Computed values

| compound | space group | case | theory | result |
|---|---|---|---|---|
| tetragonal CuZrHf | P4/mmm, no. 123 | lattice parameters set to HfTiCu values | BEEF-vdW | N(E) within ~0.2 eV of EF 0.534 states/eV per atom |
| romarchite (SnO) | - | -3% [110] uniaxial strain | v2-sregTM | N(E) within ~0.2 eV of EF 0.055 states/eV per atom |
| ScPdCuSn | F-43m | - | WC | N(E) within ~0.2 eV of EF 0.374 states/eV per atom; average vF 5.410 10⁵ m/s |
| tetragonal CrZr5 | P4/mmm, no. 123 | - | r²SCAN | N(E) within ~0.2 eV of EF 1.238 states/eV per atom; near-EF spin polarization -18.15 %; largest single-site spin moment (m_max) 2.895 μB |